At the HSE06 ΔSCF on r2SCAN geometries level, the O atom (of those within 4 Å) whose 1s level changes most at an O vacancy holding one H (charge -1; with two electrons trapped on metals) in amorphous In-Zn oxide (In:Zn = 2:1) (remark: not checked against measurements; a learned potential made the glass; most sites may ionize in a larger cell; some sites aren't minima in HSE06; some sites include a lasting rearrangement of the glass; most sites are probably less stable than at charge +1) shows a site-to-site variation (1σ) in the O 1s core-level shift across 22 sites of 0.42 eV.
At the LAK ΔSCF on r2SCAN geometries level, the O atom (of those within 4 Å) whose 1s level changes most at interstitial H (charge -1) in amorphous In-Ga oxide (In:Ga = 1:1) (remark: not checked against measurements; a learned potential made the glass; some sites include a lasting rearrangement of the glass; most sites probably have a lower form) shows a site-to-site variation (1σ) in the O 1s core-level shift across 32 sites of 0.39 eV.
According to HSE06 ΔSCF on r2SCAN geometries, the O atom (of those within 4 Å) whose 1s level changes most at an O vacancy holding one H (charge -1; with two electrons trapped on metals) in a-InGaZnO₄ (cooling rate 3 K/ps) (remark: not checked against measurements; a learned potential made the glass; some sites may ionize in a larger cell; some sites include a lasting rearrangement of the glass; most sites are probably less stable than at charge +1) has a site-to-site variation (1σ) in the O 1s core-level shift across 29 sites of 0.38 eV.
At the r2SCAN ΔSCF level, a hydroxyl's O at interstitial H (charge -1; with two electrons trapped on metals) in In₂O₃ in the amorphous phase (remark: a learned potential made the glass; most sites may ionize in a larger cell; some sites aren't minima in HSE06; most sites include a lasting rearrangement of the glass; most sites are probably less stable than at charge +1) shows a site-to-site variation (1σ) in the O 1s core-level shift across 35 sites of 0.37 eV.
According to LAK ΔSCF on r2SCAN geometries, the O atom (of those within 4 Å) whose 1s level changes most at an O vacancy (charge +2) in amorphous In-Ga-Zn-O (In:Ga:Zn = 4:1:1) (remark: not checked against measurements; a learned potential made the glass; some sites include a lasting rearrangement of the glass) has a site-to-site variation (1σ) in the O 1s core-level shift across 31 sites of 0.42 eV.
According to HSE06 ΔSCF on r2SCAN geometries, the O atom (of those within 4 Å) whose 1s level changes most at an O vacancy holding one H (charge +1) in amorphous In-Ga-Zn-O (In:Ga:Zn = 1:2:1) (remark: not checked against measurements; a learned potential made the glass; some sites include a lasting rearrangement of the glass) has a site-to-site variation (1σ) in the O 1s core-level shift across 24 sites of 0.48 eV.
At the r2SCAN ΔSCF level, the O atom (of those within 4 Å) whose 1s level changes most at an O vacancy holding one H (charge +1) in amorphous In-Ga-O with In:Ga = 1:2 (remark: not checked against measurements; a learned potential made the glass; some sites aren't minima in HSE06; some sites include a lasting rearrangement of the glass) shows a site-to-site variation (1σ) in the O 1s core-level shift across 24 sites of 0.48 eV.
According to LAK ΔSCF on r2SCAN geometries, the O atom (of those within 4 Å) whose 1s level changes most at an O vacancy holding one H (charge +1) in amorphous In-Ga-O with In:Ga = 3:1 (remark: not checked against measurements; a learned potential made the glass; some sites aren't minima in HSE06; some sites include a lasting rearrangement of the glass) has a site-to-site variation (1σ) in the O 1s core-level shift across 24 sites of 0.37 eV.
According to LAK ΔSCF on r2SCAN geometries, the O atom (of those within 4 Å) whose 1s level changes most at interstitial H (charge -1) in amorphous Ga-Zn oxide (Ga:Zn = 1:1) (remark: not checked against measurements; a learned potential made the glass; some sites aren't minima in HSE06; some sites include a lasting rearrangement of the glass; most sites probably have a lower form) has a site-to-site variation (1σ) in the O 1s core-level shift across 34 sites of 0.44 eV.
According to LAK ΔSCF on r2SCAN geometries, a hydroxyl's O at an O vacancy holding two H (charge +2) in amorphous In-Ga-Zn-O (In:Ga:Zn = 1:4:1) (remark: a learned potential made the glass; some sites aren't minima in HSE06; some sites include a lasting rearrangement of the glass) has a site-to-site variation (1σ) in the O 1s core-level shift across 9 sites of 0.36 eV.